[HSE06 hybrid DFT] BaNiO3 in P63mc, (11-20) surface, 8.4 Å film: calculated bandgap energy = 2.53 eV
[r2SCAN meta-GGA] Ti3Pt3Ge2Si in Imm2, neutral Ge-on-Ti antisite (site 1 of 2), 36-atom cell, from the pure elements: formation energy = 2.64 eV
[HSE06 hybrid DFT] BaCo2N2, thin film exposing the (101) face, ca. 8 Å thick, in the ordered crystal's own setting, outermost Co sites occupied by Cu (remark: doubtful): ionization energy = 3.76 eV
[r2SCAN+D3(BJ)] In4Ga3P7 in Cm, neutral In vacancy (site 1 of 4), 42-atom cell: calculated highest occupied to lowest unoccupied eigenvalue gap = 0.000 eV